DFT (r2SCAN) gives Ag3MnO8Pd3 (C2/m) a magnetisation μ0M of 0.23 T.
r2SCAN+rVV10 predicts that La6PS2Se3 (C2/m) has a resistivity–mean free path product along the worst axis of 29.0 ×10⁻¹⁶ Ω m².